Calculated properties

Within DFT (r2SCAN), an O atom (bonded to 1 In and 3 Zn; 3.16 Å from the defect) at interstitial H (charge -1; as a hydroxyl; nearest metals Zn at 2.4 Å, Zn at 2.5 Å, Ga at 2.5 Å, Zn at 2.9 Å and Zn at 3.1 Å) in amorphous InGaZnO4 generated with a cooling rate of 270 K/ps (remark: such values missed their lab check; a learned potential made the glass; metals trap two of the electrons, and in HSE06 such forms are almost never as stable as charge +1; the sign means little, as η is near 1) is found to have a quadrupole coupling C_Q of ¹⁷O of 1.39 MHz and a field-gradient asymmetry η of 0.99.

Within LAK on r2SCAN geometries, an O atom (bonded to 3 In and 1 Zn; 2.75 Å from the defect) at an O vacancy holding two H (charge +2; as one H on metal and a hydroxyl; the missing O was bonded to 2 In and 1 Zn; nearest metals In at 2.0 Å, In at 2.1 Å, Zn at 2.3 Å, In at 3.2 Å and Zn at 3.3 Å) in amorphous indium gallium zinc oxide with an atomic ratio of In:Ga:Zn = 5:1:3 (remark: such values missed their lab check; a learned potential made the glass) is found to have a quadrupole coupling C_Q of ¹⁷O of -1.53 MHz.

Within LAK on r2SCAN geometries, an O atom (bonded to 2 In, 2 Ga and 1 Zn at 1.97 to 2.45 Å) in amorphous indium gallium zinc oxide with an atomic ratio of In:Ga:Zn = 2:1:1 (defect-free, quenched sample 4) (remark: such values missed their lab check; a learned potential made the glass; the sign means little, as η is near 1) is found to have a quadrupole coupling C_Q of ¹⁷O of 2.82 MHz.

Within LAK on r2SCAN geometries, an O atom (bonded to 3 Ga; 2.92 Å from the defect) at an O vacancy holding two H (charge +2; as one H on metal and a hydroxyl; the missing O was bonded to 2 In and 1 Ga; nearest metals Ga at 1.8 Å, In at 2.2 Å, In at 2.4 Å, Ga at 3.4 Å and Zn at 3.5 Å) in amorphous indium gallium zinc oxide with an atomic ratio of In:Ga:Zn = 3:1:2 (remark: such values missed their lab check; a learned potential made the glass) is found to have a quadrupole coupling C_Q of ¹⁷O of 5.75 MHz.

An O atom (bonded to 4 Zn; 3.47 Å from the defect) at an O vacancy (charge 0; the missing O was bonded to 4 Zn; nearest metals Zn at 1.5 Å, Zn at 1.8 Å, Zn at 1.9 Å, Zn at 3.2 Å and Zn at 3.3 Å) in amorphous indium gallium zinc oxide with an atomic ratio of In:Ga:Zn = 1:1:4 was studied in DFT (r2SCAN) (remark: such values missed their lab check; a learned potential made the glass; the sign means little, as η is near 1), where its quadrupole coupling C_Q of ¹⁷O equals 1.33 MHz and its field-gradient asymmetry η equals 0.90.

An O atom (bonded to 1 In and 2 Ga; 2.56 Å from the defect) at an O vacancy (charge +2; the missing O was bonded to 4 Ga; nearest metals Ga at 2.2 Å, Ga at 2.2 Å, Ga at 2.5 Å, Ga at 2.7 Å and Ga at 3.5 Å) in amorphous In-Ga oxide (In:Ga = 1:5) was studied in LAK on r2SCAN geometries (remark: such values missed their lab check; a learned potential made the glass), where its quadrupole coupling C_Q of ¹⁷O equals -4.16 MHz.

An O atom (neighbours Zn at 1.93 Å (which has 3 O), Zn at 2.00 Å (4 O), In at 2.09 Å (5 O), In at 2.13 Å (6 O); 2.77 Å from the defect) at an O vacancy holding one H (charge +1; as H on metal; the missing O was bonded to 2 In and 2 Zn; nearest metals Zn at 1.8 Å, Zn at 2.3 Å, In at 2.5 Å, In at 2.6 Å and Zn at 2.8 Å) in amorphous In-Zn-O with In:Zn = 1:3 was studied in HSE06 on r2SCAN geometries (remark: such values missed their lab check; a learned potential made the glass), where its quadrupole coupling C_Q of ¹⁷O equals 4.24 MHz and its field-gradient asymmetry η equals 0.32.

Within HSE06 on r2SCAN geometries, an O atom (bonded to 1 Ga and 3 Zn; 3.28 Å from the defect) at an O vacancy (charge 0; the missing O was bonded to 1 Ga and 2 Zn; nearest metals Ga at 1.4 Å, Zn at 1.6 Å, Zn at 2.2 Å, Ga at 3.1 Å and Ga at 3.5 Å) in amorphous Ga-Zn-O with Ga:Zn = 1:1 (remark: such values missed their lab check; a learned potential made the glass) is found to have a quadrupole coupling C_Q of ¹⁷O of -3.40 MHz.

Within r2SCAN with semicore states, an O atom (bonded to 4 In at 2.10 to 2.34 Å) in amorphous In-Ga-O with In:Ga = 2:1 (defect-free, quenched sample 1) (remark: such values missed their lab check; a learned potential made the glass) is found to have a quadrupole coupling C_Q of ¹⁷O of -1.99 MHz.

An O atom (bonded to 4 In; 2.76 Å from the defect) at an O vacancy holding one H (charge +1; as H on metal; the missing O was bonded to 4 In; nearest metals In at 2.0 Å, In at 2.5 Å, In at 2.6 Å, In at 3.0 Å and In at 3.7 Å) in amorphous-phase In2O3 was studied in HSE06 on r2SCAN geometries (remark: such values missed their lab check; a learned potential made the glass), where its quadrupole coupling C_Q of ¹⁷O equals 3.62 MHz.

Within HSE06 on r2SCAN geometries, an O atom (bonded to 1 Ga and 2 Zn; to 1 Ga and 3 Zn without the defect; 2.64 Å from the defect) at an O vacancy (charge +2; the missing O was bonded to 1 Ga and 3 Zn; nearest metals Zn at 2.3 Å, Zn at 2.4 Å, Ga at 2.7 Å, Zn at 2.7 Å and Zn at 3.2 Å) in amorphous Ga-Zn-O with Ga:Zn = 1:5 (remark: such values missed their lab check; a learned potential made the glass) is found to have a quadrupole coupling C_Q of ¹⁷O of 5.43 MHz.

Within HSE06 on r2SCAN geometries, an O atom (bonded to 3 In and 1 Zn at 2.06 to 2.19 Å) in amorphous indium gallium zinc oxide with an atomic ratio of In:Ga:Zn = 2:2:1 (defect-free, quenched sample 5) (remark: such values missed their lab check; a learned potential made the glass; the sign means little, as η is near 1) is found to have a quadrupole coupling C_Q of ¹⁷O of -2.79 MHz.